First-principles data

At the r²SCAN level, Sn2Ge3Si3 [Cm] shows a min. Sn–1NN distance of 2.566 Å and a d$_{max}$ from Sn to its first coordination shell of 2.714 Å.
At the PBE level, Si$_{6}$CSn$_{5}$ [Cm] shows a min. Sn–1NN distance of 2.337 Å and a d$_{max}$ from Sn to its first coordination shell of 3.292 Å.
At the r²SCAN level, Sn2Si3 [C2/m] shows a min. Sn–1NN distance of 2.575 Å and a d$_{max}$ from Sn to its first coordination shell of 2.798 Å.
According to r²SCAN, Cu$_{2}$In$_{3}$Sn [Amm2] (at 1.5 GPa) (remark: doubtful) has a min. Sn–1NN distance of 2.903 Å.
At the PBE+D3(BJ) level, Sn$_{5}$S$_{3}$Se$_{7}$ [Cm] shows a min. Sn–1NN distance of 2.592 Å and a d$_{max}$ from Sn to its first coordination shell of 2.731 Å.
According to r²SCAN, SnSi$_{4}$CGe$_{4}$ [Cm] has a min. Sn–1NN distance of 2.242 Å and a d$_{max}$ from Sn to its first coordination shell of 2.242 Å.
At the r²SCAN level, Sn$_{3}$Ge$_{4}$Si$_{3}$ [Cm] shows a min. Sn–1NN distance of 2.586 Å and a d$_{max}$ from Sn to its first coordination shell of 2.655 Å.
At the PBE level, SnSiGe$_{2}$ [Pm] shows a min. Sn–1NN distance of 2.634 Å and a d$_{max}$ from Sn to its first coordination shell of 2.701 Å.
At the PBEsol level, La$_{2}$MnSnO$_{6}$ [C2/m] shows a min. Sn–1NN distance of 2.065 Å and a d$_{max}$ from Sn to its first coordination shell of 2.084 Å.
At the r²SCAN level, Au$_{3}$Ag$_{2}$In$_{2}$Sn$_{3}$ [Pm] shows a min. Sn–1NN distance of 2.804 Å and a d$_{max}$ from Sn to its first coordination shell of 3.729 Å.
At the r2SCAN+D3(BJ) level, SnBr$_{4}$ [P2$_{1}$/c] shows a min. Sn–1NN distance of 2.453 Å and a d$_{max}$ from Sn to its first coordination shell of 2.457 Å.
According to PBE+D3(BJ), TaTi$_{2}$SnSe$_{8}$ [P2/m] has a min. Sn–1NN distance of 2.703 Å and a d$_{max}$ from Sn to its first coordination shell of 2.726 Å.
At the PBE level, AgInCuSn [Pm] shows a min. Sn–1NN distance of 2.610 Å and a d$_{max}$ from Sn to its first coordination shell of 3.328 Å.
At the r²SCAN level, Sn$_{3}$GeSi$_{3}$ [Cm] shows a min. Sn–1NN distance of 2.576 Å and a d$_{max}$ from Sn to its first coordination shell of 2.828 Å.
At the PBE level, MnFe$_{5}$Sn$_{2}$Ge$_{2}$ [Cm] shows a min. Sn–1NN distance of 2.592 Å and a d$_{max}$ from Sn to its first coordination shell of 2.993 Å.
At the rev-vdW-DF2 level, SnGe$_{7}$S$_{2}$Se$_{6}$ [Pm] shows a min. Sn–1NN distance of 2.676 Å and a d$_{max}$ from Sn to its first coordination shell of 2.767 Å.
At the PBEsol level, SnSiO4 [C2/m] shows a min. Sn–1NN distance of 1.913 Å and a d$_{max}$ from Sn to its first coordination shell of 1.937 Å.
At the PBEsol level, CdSnO$_{3}$ [C2/m] shows a min. Sn–1NN distance of 1.968 Å and a d$_{max}$ from Sn to its first coordination shell of 2.218 Å.
According to PBE+D3(BJ), Sn$_{4}$S$_{7}$Se [Pm] has a min. Sn–1NN distance of 2.578 Å and a d$_{max}$ from Sn to its first coordination shell of 2.692 Å.
At the LDA level, SnGe$_{3}$O$_{8}$ [C2/m] shows a min. Sn–1NN distance of 2.011 Å and a d$_{max}$ from Sn to its first coordination shell of 2.023 Å.
According to rev-vdW-DF2, SnGe3Se2Te2 [Pm] has a min. Sn–1NN distance of 2.769 Å and a d$_{max}$ from Sn to its first coordination shell of 2.831 Å.